Calculated properties

r²SCAN gives Mg on Zn's site next to interstitial Li in wurtzite ZnO (P63mc) (charge +1, Cs symmetry, atom: the defect's Mg, with 4 O as neighbours) a highest local vibrational mode (LVM) frequency with only this atom allowed to move of 397 cm⁻¹, a single-atom vibrational frequency along the axis of intermediate stiffness with all other atoms frozen of 386 cm⁻¹ and an Einstein-oscillator wavenumber ν̃_E for one atom vibrating along its axis of smallest force constant in an otherwise rigid lattice of 375 cm⁻¹.